We ran r2SCAN on r2SCAN+rVV10 geometries on a C atom (in C3H7Cl2Si; bonded to 2 H, C and Si) of reacted Si(nPr)Cl3 (split into C3H7Cl2Si (on O) and Cl (on Si)) on dried a-SiO2 with strained, exposed Si atoms and 1.4 free OH groups per nm² (at a coverage of 0.69/nm²) (remark: one small patch, and a learned potential made the glass; the surface is metastable, as it has a lower form; other products may be lower) and found that its ground-state Bader charge of C is -0.72 e, its Bader charge of C with the core hole (hole charge included) is -1.41 e and its core-hole-induced increase in the adsorbate's Bader electron count (overestimates CT) is 0.09.